Simulation summary

We ran DFT-r2SCAN on a Zn atom (neighbours O at 1.91, 1.99 and 1.99 Å; nearest metal Zn at 2.79 Å; 2.22 Å from the defect) at an O vacancy (charge +1; the missing O was bonded to 3 In and 1 Zn; nearest metals In at 1.9 Å, Zn at 2.2 Å, In at 2.5 Å, In at 2.8 Å and In at 2.9 Å) in low-density a-InGaZnO<sub>4</sub> (ρ = 5.53 g/cm³) (remark: not checked against measurements; a learned potential made the glass; the isotropic part lacks core polarization; this form is never the stable one in HSE06) and found that its isotropic ⁶⁷Zn hyperfine coupling constant is 172 MHz, its ⁶⁷Zn hyperfine principal value (smallest in magnitude) is 161 MHz, its principal value of A(⁶⁷Zn) with the second-largest magnitude is 166 MHz and its zinc-67 principal hyperfine parameter A of largest magnitude is 189 MHz.